Compound & Space group & Case & Functional & Remark & Result \\
\hline
IrNi5 & P-62m & (10-10) surface, 15.0 Å film & DFT (r2SCAN) & - & mean density of states in a window of roughly ±0.2 eV centred on E$_F$ 1.167 states/eV per atom; spin polarisation in the vicinity of the Fermi level -71.99 %; largest local magnetic moment (spin contribution) 0.956 μ_B \\
Nb2CoRuAl & C2/c & - & PET-OMat-S (machine-learned potential) & - & G$_H$ 46.36 GPa; VRH Young's modulus 128.4 GPa; highest phonon frequency at q = 0 for the cell used in the calculation 398.2 cm-1; E$_{mix}$ (ref. Nb$_2$Co$_2$Al and Nb$_2$Ru$_2$Al, both Immm) 3.123 meV atom⁻¹; ν$_{VRH}$ 0.385; longitudinal wave velocity of the polycrystalline aggregate 5.590 km/s \\
K$_2$PbSn$_2$Se$_4$ & C2/m & - & MACE-MPA-0+D3(BJ) (machine-learned potential) & - & B$_0$ 23 GPa \\
HfFeRhIn & F-43m & neutral Hf-on-In antisite, 32-atom cell, from the pure elements & BEEF-vdW & doubtful: it includes the strain energy of another functional's geometry & energy of formation -0.70 eV \\
ZrInSeS (11$\bar{2}$0) surface & R3m & 7.2 Å film & SCAN+rVV10 & - & mean density of states in a window of roughly ±0.2 eV centred on E$_F$ 0.408 states/eV per atom \\
Mn$_2$IrN & P$\bar{6}$m2 & - & DFT (PBEsol) & - & mean density of states in a window of roughly ±0.2 eV centred on E$_F$ 1.003 states/eV per atom; average electron speed at the Fermi level 3.040 10⁵ m/s; G$_H$ 190.1 GPa; VRH Young's modulus 486.1 GPa; stiffness matrix element C11 662.1 GPa; stiffness matrix element C12 170.1 GPa \\
CrAl$_4$ & I4/m & - & DFT (r2SCAN) & doubtful: it relaxed to a cell whose proportions differ from the given one's by over 8% & v$_t$ (polycrystal) 4.043 km/s; Debye characteristic temperature from elastic data 541.6 K \\
Fe$_2$GaSi & P4/mmm & Co atom occupying a Fe lattice site, 1 in 16 & DFT (PBEsol) & - & mean density of states in a window of roughly ±0.4 eV centred on E$_F$ 0.790 states/eV per atom; largest local magnetic moment (spin contribution) 0.000 μ_B \\
Ni2AuAgSn4 & C2/m & (010) surface, 6.1 Å film & DFT (r2SCAN) & - & computed energy gap 0.00 eV \\
Sr$_2$MgAg & P4/mmm & - & DFT (PBEsol) & - & wavenumber of the lowest-lying optical phonon at the Brillouin zone centre (negative if imaginary) 71.76 cm-1 \\
Cu$_4$Zn$_2$Si$_2$TeSe$_7$ & P1 & - & DFT-LDA & doubtful: it includes the strain energy of another functional's geometry & E$_{mix}$ (ref. Cu$_2$ZnSiTe$_4$ and Cu$_2$ZnSiSe$_4$, both P1) 7.309 meV atom⁻¹ \\
MnFe4PtNi2 & Cm & - & PET-OMat-S (machine-learned potential) & without LO-TO splitting & maximum zone-center phonon frequency (no LO-TO splitting) 294 cm-1 \\
Ti$_3$W$_5$ & C2/m & neutral W vacancy (next to 2 Ti and 6 W), 24-atom cell, W-rich & r2SCAN+SOC & - & energy of formation 3.60 eV \\
Ir$_5$Rh & Amm2 & - & DFT (PBEsol) & - & lattice parameter a 4.398 angstrom; lattice parameter b 2.712 angstrom; lattice parameter c 14.10 angstrom; crystallographic density D$_x$ 21.01 g/cm³; average nearest-neighbour interatomic distance 2.695 angstrom; minimum nearest-neighbour distance 2.690 angstrom \\
FePdNi$_6$ & P$\bar{6}$m2 & Mn atom occupying a Ni lattice site (site 1 of 2), 1 in 18 & hybrid DFT (HSE06) & doubtful: it includes the strain energy of another functional's geometry & substitution energy E$_{sub}$ -0.94 eV \\
FeCo$_3$Ni$_2$ (11$\bar{2}$0) surface & P3m1 & 6.1 Å film & SevenNet-0 (machine-learned potential) & - & surface energy 2.10 J m⁻² \\
InGa$_3$Te$_2$Se$_2$ & R3m & neutral Se vacancy (site 1 of 2), 32-atom cell & HSE12 & - & computed largest eigenvalue gap in the neighborhood of the Fermi level 1.308 eV; computed ε(lowest unoccupied) − ε(highest occupied) 1.308 eV \\
ScZr$_5$N$_6$ (010) surface & C2/m & 14.5 Å film & hybrid DFT (HSE06) & doubtful: it includes the strain energy of another functional's geometry & surface energy 2.98 J m⁻² \\
Pd$_4$Au$_3$ & Immm & - & DFT (PBEsol) & - & formation energy per atom -0.07 eV per atom \\
Ba$_2$Y$_2$O$_5$ & C2/m & - & hybrid DFT (HSE06) & - & computed energy gap 4.29 eV \\
BaMgSe$_2$O$_8$ & R$\bar{3}$ & - & hybrid DFT (HSE06) & - & formation energy per atom -1.62 eV per atom \\
Y$_4$ZnC$_2$Bi (11$\bar{2}$0) surface & P$\bar{6}$m2 & 5.4 Å film & DFT (r2SCAN) & - & mean density of states in a window of roughly ±0.2 eV centred on E$_F$ 0.633 states/eV per atom \\
Ta$_3$W$_2$Mo$_3$ (100) surface & Immm & 6.4 Å film & DFT (r2SCAN) & doubtful: the cells may differ in a second way, such as a distortion that only some of them made, so their differences needn't come from the stated change & mean density of states in a window of roughly ±0.2 eV centred on E$_F$ 1.075 states/eV per atom \\
MgZrCu$_4$ & F$\bar{4}$3m & neutral antisite Mg on the Zr sublattice, 24-atom cell, from the pure elements & optB88-vdW & doubtful: it includes the strain energy of another functional's geometry & energy of formation -0.11 eV \\